First-principles data

h-boron nitride, O–C complex (ON–CN), at the measured lattice, charge +1, spin 1/2, about Cs symmetry, nucleus: B with 2 N at 1.43 Å and 1 C at 1.52 Å, 1.52 Å from the atom with the most spin; r2SCAN on HSE06 geometries; ¹¹B quadrupolar coupling constant C_Q: 4.13 MHz; net spin within the atom's Voronoi cell: 0.018 electrons